ordered Ta1.5Nb0.5Mo(110) [P4/mmm], t_film = 9.1 Å; HSE06 (remark: doubtful: it includes the strain energy of another functional's geometry); specific surface energy 2.72 J/m2
CaMg3Nb2N6 [P1]; MS1; electron effective mass 0.74 m₀
WMo2S6, point defect Cr_W in a sheet, 1 out of 4; TPSS; valence band maximum below the vacuum level 5.90 eV
L10 NiMn; PBEsol; magnetic moment 2.16 μB per atom
Au6Si [P4/mmm], neutral point defect Va_Si, 28-atom simulation cell; r2SCAN+D4; mean density of states in a window of roughly ±0.4 eV centred on EF 0.283 states/eV per atom
Zr2VSi2 [P4/mbm]; PBEsol; heat of formation -0.83 eV per atom
Ta3Ag2 [I4/mmm]; PBEsol; volume 17.2 Å^3/atom
HfS2Br2 [C2/m]; LDA (remark: doubtful); electron effective mass 1.59 m₀
Ti3MoCo2, thin (101)-oriented layer, film thickness ~9 Å, {310}-oriented with respect to the parent cubic axes, Ru in place of the outermost Co; PBEsol; mean density of states in a window of roughly ±0.2 eV centred on EF 1.070 states/eV per atom; near-EF spin polarization 2.60 %; largest local spin magnetic moment μ_spin 0.078 μ_B
ZrNbTe4 [C2/m], neutral point defect Va_Zr, 36-atom supercell, elemental reference states; rVV10; E_f 3.20 eV
Ni4Zn [I4/m]; r2SCAN; calculated bandgap 0.00 eV
CuInS2(010) [Pna2_1], t_film = 7.7 Å; HSE06; specific surface energy 0.43 J/m2
ZrTi2Fe3 [P4/mmm], Cu substituting for Fe (next to 6 Fe, 4 Ti and 4 Zr), 1 in 12; BEEF-vdW; mean density of states in a window of roughly ±0.4 eV centred on EF 0.610 states/eV per atom
YSc5AlN7 [Cm], neutral point defect Y_Sc (site 4 of 5), 28-atom simulation cell; RS-DDH; calculated width of the largest electronic gap close to EF 0.996 eV; calculated E_LUMO − E_HOMO 0.996 eV
Hf4GePN2(11-20) [P-6m2], t_film = 8.2 Å; HSE06; mean density of states in a window of roughly ±0.2 eV centred on EF 0.358 states/eV per atom
layered hexagonal MgMoN2, point defect Cu_Mo, 1 out of 8; r2SCAN; lattice constant a 2.925 Å; c 10.47 Å; mean distance between the dopant and its 6 nearest neighbours 2.183 Å; relative variation of the volume per atom 0.576 %
Mg2Zn4Se3Te3 [Cm], point defect Sb_Te (next to 4 Zn), 1 out of 9; LDA (remark: doubtful: it includes the strain energy of another functional's geometry); ΔE_sub 1.47 eV
BaCaAu2 [P4/mmm], Sr substituting for Ca, 1 in 8; r2SCAN; lattice constant a 3.835 Å; c 7.523 Å; mean distance between the dopant and its 8 nearest neighbours 3.206 Å; relative variation of the volume per atom 1.002 %
InGaSSe [P3m1], nanosheet, 1-layer; r2SCAN+D3(BJ)-ATM; hole effective mass (harmonic mean over directions) 0.305 m₀
In4Sn3O12 [P1], Mg substituting for In (site 3 of 4), 1 in 8; LDA (remark: doubtful: it includes the strain energy of another functional's geometry); ΔE_sub 0.08 eV
RhCu5Al6 [Cmmm], (010) surface, 18.9 Å film; HISS (remark: doubtful: it includes the strain energy of another functional's geometry); specific surface energy 1.20 J/m2
Hg3STe2(100) [Imm2], t_film = 8.9 Å; optPBE-vdW; specific surface energy 0.21 J/m2
CrIr2Pd(11-20) [R-3m], t_film = 4.0 Å; HSE06; mean density of states in a window of roughly ±0.2 eV centred on EF 0.477 states/eV per atom
Sc4RhPd2In [R-3m], Li substituting for Pd, 1 in 8; PBEsol; ΔE_sub 1.50 eV
W5S7Se3, Te substituting for S (site 3 of 7) in a sheet, 1 in 14; r2SCAN (remark: doubtful); valence band maximum below the vacuum level 5.65 eV
ScSbTe3 [Pnma]; HSE06; calculated width of the largest electronic gap close to EF 1.167 eV; calculated E_LUMO − E_HOMO 1.167 eV
BaCaSn, thin (001)-oriented layer, approximately 10 Å thick, with Mg on the outermost Ba sites; PBEsol; mean distance to the closest neighbouring atom 3.162 Å; distance between the outermost atomic planes 6.525 Å; distance from a substituted site to the nearest host atom in the film 3.040 Å
BiVO4 [Pbcn], (010) surface, 17.8 Å film; rMS-RPBEl; E_vac − E_CBM 4.48 eV
MnSbS2Cl(010) [Pnma], t_film = 5.7 Å; sX-LDA (remark: not the ground state); calculated bandgap 1.45 eV
CaMg5Ga2 [Immm], (100) surface, 10.1 Å film; r2SCAN; mean distance to the closest neighbouring atom 2.786 Å; film thickness (nucleus to nucleus) 8.294 Å; shortest interatomic distance d_min 2.707 Å
ZrCo2Al [Fm-3m]; r2SCAN; calculated bandgap 0.00 eV
ZrTa2Nb3 [P4/mmm], (110) surface, 4.7 Å film; HSE06 (remark: doubtful); mean density of states in a window of roughly ±0.2 eV centred on EF 1.026 states/eV per atom